Task: estimate the RPBE//r²SCAN+rVV10 result for the etch step (*Si)(*SiH)2SiH + H2O2(g) → (*SiH)2SiH(OH) + *Si(OH) (H2O2 breaking the Si-Si back bond) on Si(110), with one H on each top Si atom (1.25 nm² cell) (remark: not checked against measurements).
Answer: E_rxn (product minus isolated reactants) -3.53 eV

Task: estimate the LAK on r²SCAN geometries result for an O atom (bonded to 2 In and 2 Zn; 2.89 Å from the defect) at an O vacancy holding one H (charge -1; as H on metal; the missing O was bonded to 2 In and 1 Zn; nearest metals In at 1.4 Å, In at 2.0 Å, Zn at 3.1 Å, Zn at 3.2 Å and In at 3.7 Å) in In-Zn-O in the amorphous phase (In:Zn at. ratio 2:1) (remark: such values missed their lab check; a learned potential made the glass; metals trap two of the electrons, and in HSE06 such forms are almost never as stable as charge +1; includes a lasting rearrangement of the glass).
Answer: ¹⁷O quadrupolar coupling constant C_Q 2.21 MHz